At the r2SCAN+rVV10 level, Hg24Cd7RuSe32 in P1 shows a formation energy per atom of -0.30 eV/atom. At the DFT-r2SCAN level, monoclinic In16CrTi47 in Cm shows a K_0 of 101 GPa. According to DFT-r2SCAN, the tetragonal B16As8P7N(213) surface in I-4 (remark: may be polar) has a surface energy of 1.82 J/m^2. According to G0W0 with spin-orbit coupling, monoclinic AlBi3S6 in P21/m has a calculated energy gap of 1.46 eV. According to the study of adsorption in HSE06+D4 (starting from r2SCAN's structures), the (121) surface of Nb2CuSi2 in Immm has an O* adsorption energy ΔE_ads (hybrid DFT, HSE06+D4) of -1.02 eV. At the DFT-r2SCAN level, orthorhombic ZrLu2CaN4 in Fmm2 shows a magnetization M of 0.00 μB/atom. At the DFT-r2SCAN level, Ti2SnN in P63/mmc shows an average volume per atom of 14.5 Å³/atom. According to DFT-HSE06, orthorhombic PtFeSr4O8 in Cmmm has a calculated smallest direct gap of 0.91 eV.